Computed values

formula	space group	method	result
CoNiGa2	P4/mmm	HSE	DOS within ~0.2 eV of E_F 0.166 states/eV per atom; degree of spin polarisation around E_F 24.37 %; largest on-site spin moment 1.578 μB
ZnCu4Ge2	#123	HSE03+SOC	DOS within ~0.2 eV of E_F 0.228 states/eV per atom